orthorhombic KO2Cl (Cmcm)
functional: vdW-DF2
bulk modulus: 24 GPa